Relaxed structures from a DFT study of Ag on Ge's site in GeSi3 (P-4m2)

They can include metastable forms and reference structures, such as a clean host or a free molecule. Learned potentials proposed many of the starting structures, and made any amorphous part.

The host's own cell (GeSi3), relaxed in HSE06 with the lattice held:
4
Lattice="3.8855 0 0 0 3.8855 0 0 0 5.4926" pbc="T T T"
Ge 0 0 0
Si 0 1.943 1.402
Si 1.943 1.943 2.746
Si 1.943 0 4.091

The host's own cell (GeSi3), relaxed in DD-RSH-CAM with the lattice held:
4
Lattice="3.8855 0 0 0 3.8855 0 0 0 5.4926" pbc="T T T"
Ge 0 0 0
Si 0 1.943 1.406
Si 1.943 1.943 2.746
Si 1.943 0 4.087
